| compound | symmetry | system | functional | result |
|---|---|---|---|---|
| Ni2PdLu3 | No. 123 | +2% (100) biaxial strain | r2SCAN | DOS near E_F (about ±0.2 eV) 0.604 states/eV per atom; energy relative to the unstrained structure 7.946 meV per atom; mean in-plane stress σ_∥ (positive = tensile) 3.644 GPa |
| TiCoNi2 | P4/mmm | +1% biaxial strain in the (001) plane | EAM (force field) | energy relative to the unstrained structure 0.965 meV per atom; mean in-plane stress σ_∥ (positive = tensile) 1.201 GPa |
| V7Si | No. 139 | - | MACE-MPA-0 (machine-learned potential) | minimum optical phonon frequency ω_min at the Γ point (imaginary modes negative) 112.5 1/cm |
| IrN2 | P21/c | - | BLYP | computed VBM–CBM gap 0.4 eV |
| ScBi3Ru2O9 | C2/m | at 10 GPa | HSE06 | cell volume per atom 12 Å^3/atom |
| AgCuCoSn | Pmmm | +4.5% shear strain between [010] and [100] | PET-OMAD-S (machine-learned potential) | minimum optical phonon frequency ω_min at the Γ point (imaginary modes negative) 81.89 1/cm |
| K2MnBr4 | I4/mmm | on the lattice of Rb2MnBr4 | r2SCAN+rVV10 | total magnetic moment per atom 0.7 μB per atom |
| Cs3H2F | No. 63 | - | mTASK | computed VBM–CBM gap 6.5 eV |
| Cr4SrSe8 | No. 166 | non-spin-polarized | PBEsol | cell volume per atom 22 Å^3/atom |
| TlHgRbCl6 | No. 149 | constrained to the CsHgTlCl6 lattice | BLYP | electron effective mass m* 0.80 m_0 |
| MoTi4GeSi2 | No. 44 | - | OFR2 | DOS near E_F (about ±0.2 eV) 0.618 states/eV per atom |
| NiRh2 | No. 164 | - | PBEsol+SOC | total magnetic moment per atom 0.2 μB per atom |